Calculations on HfCu₃ [Pmmn] with DFT-r2SCAN yield an E_f of -0.14 eV per atom.
With r2SCAN+rVV10, we obtain for the Li₂Sn₂S₃(110) surface [C2/m] a valence band maximum below the vacuum level of 4.25 eV.
Calculations on In₂GaSiS₃ [P-3m1] with HSE06+D3 yield an E_f of -0.54 eV per atom.
Calculations on ScGa₂RhO₆ [R-3m] (temperature: 300) with Boltzmann equation in the hybrid HSE06 yield an average lattice thermal conductivity at room temperature (HSE06) of 25.2 W m⁻¹ K⁻¹, a lattice contribution to the thermal conductivity at room temperature, minimized over direction (Boltzmann equation, HSE06 hybrid functional) of 13.85 W m⁻¹ K⁻¹, an anisotropy factor κ_lat(max)/κ_lat(min) at room temperature from the BTE with the HSE06 hybrid functional of 2.23, a mode-averaged relative phonon linewidth ⟨Γ/ω⟩ (HSE06 + BTE, 300 K) of 1.41 % and a relative weight of the Wigner coherence term in κ_lat at room temperature (BTE with the HSE06 hybrid functional) of 1.24 %.
Calculations on NaLiZrWN4 [Pc] with DFT-r2SCAN yield an E_f of -1.03 eV per atom.
Calculations on Ca₂SiO₃(CN₂) [P-62m] with PBE0 yield an optical dielectric constant of 2.77, a min ω_opt(Γ) of 101 1/cm and a highest zone-centre vibrational frequency including the LO shift of 2236 1/cm.
With DFT-r2SCAN, we obtain for double perovskite Ba₂ScNbO₆ a theoretical lowest direct bandgap of 3.22 eV.
With DFT-r2SCAN, we obtain for Tc₄Os₄CN [P-6m2] a TD-DFT reflectivity R at λ = 58.4 nm of 37.5 %, a TD-DFT reflectivity R at λ = 30.4 nm of 0.75 %, an attenuation length at a wavelength of 58.4 nm from time-dependent DFT of 4.0 nm and an attenuation length at a wavelength of 30.4 nm from time-dependent DFT of 20.2 nm.
Calculations on the La₃Ti₂Ge₄N₁₁(20-1) surface [Pc] with DFT-r2SCAN (remark: may be polar) yield a surface energy of 1.47 J/m².
When NdPO4 (monazite, P21/c) is measured, the density is 5.43 g/cm³ (natural mineral, calculated from cell). Calculations on zircon-type neodymium(III) phosphate with r2SCAN+rVV10 yield a mass per unit volume of 5.10 g/cm3 and an energy relative to competing phases of 29 meV/atom.
Calculations on TaFeCoBe [F-43m] with DFT-r2SCAN yield a mass per unit volume of 11.01 g/cm3, an energy relative to competing phases of 141 meV/atom and an atomization energy per atom of 5.39 eV per atom.
Calculations on Ca₄ZnGa₃ [Pmm2] with DFT-r2SCAN yield a ρ(300 K) for 8 nm × 8 nm wire from r2SCAN of 35.9 uOhm cm.
With DFT-r2SCAN, we obtain for AlTa₃N₄ [Pm-3m] a volume per atom of 10.3 A^3/atom.
Calculations on CaY₄ReIr₂AlH₂₄ [P3m1] with DFT-r2SCAN yield a compression modulus of 64 GPa.
With DFT-r2SCAN, we obtain for Be₂Si₅H₁₀ [P-1] a magnetic moment per atom of 0.00 μB/atom.
Calculations on the (311) surface of Mg6NiO8 [Fm-3m] (no spin) with DFT-r2SCAN (remark: may be polar) yield a surface energy of 2.22 J/m².
Experiment gives WO2 (P21/c) a formation enthalpy of -589.9 kJ/mol (298 K). Calculations on WO₂ (tungsten(IV) oxide) [I4/m] (treated as non-magnetic) with DFT-HSE06 yield an E_f of -1.82 eV per atom.
With a learned potential, harmonic, on a structure that the potential relaxed and DFT didn't, we obtain for BiTiF₇ [P2₁] a wavenumber of the lowest-lying q = 0 optical phonon computed with an ML potential (negative for an unstable mode) of 55 1/cm, a highest Γ-point phonon frequency without LO-TO splitting (machine-learning potential) of 671 1/cm, a minimum phonon frequency over cell-doubling q-points with a machine-learned interatomic potential (negative values denote imaginary frequencies) of 30 1/cm, a largest imaginary phonon frequency from a machine-learning potential (given as negative, 0 if none) of 0 1/cm, a highest phonon frequency from a machine-learned interatomic potential of 734 1/cm and an average phonon frequency from a machine-learning interatomic potential of 271 1/cm.
Calculations on the ScAl₃O₆(20-1) surface [Cm] with DFT-r2SCAN yield a surface energy of 1.13 J/m².
With perturbation theory (r2SCAN), we obtain for Sr₃LuBi₃ [P2₁3] (temperature: 600, bands: hse06, carriers: holes, doping: 19) a clamped-ion permittivity ε∞ used for AMSET transport calculations of 13.1.
Calculations on Na₂NiSnO₄ [C2/m] (temperature: 300) with Boltzmann equation in PET-OMat, on a structure that the potential relaxed and DFT didn't yield a coherence (tunnelling) conductivity normalised to total κL at room temperature (BTE, MLIP force constants) of 18.43 %, a four-phonon scattering fraction for heat-carrying phonons at room temperature (BTE, MLIP) of 5.2 %, a Λ50 at room temperature (phonon BTE, MLIP) of 24.3 nm, a 300 K lattice thermal conductivity (LTC) along a from the Peierls–Boltzmann equation using a machine-learned potential of 4.06 W m⁻¹ K⁻¹, a lattice thermal conductivity κb at room temperature from BTE calculations with an ML potential of 3.60 W m⁻¹ K⁻¹ and a κL,c(300 K) from MLIP + phonon BTE of 3.30 W m⁻¹ K⁻¹.
With r2SCAN+U, we obtain for FeGaRh₂O₆ [R3] a FM stabilisation energy against the most favourable competing order of -2 meV per magnetic atom.
Calculations on the Cu₃WSbTe₃(21-31) surface [R3m] with DFT-r2SCAN yield a surface energy of 0.55 J/m².
Calculations on IrZn₅ [P3m1] with DFT-PBEsol yield a magnetic moment per atom of 0.00 μB/atom.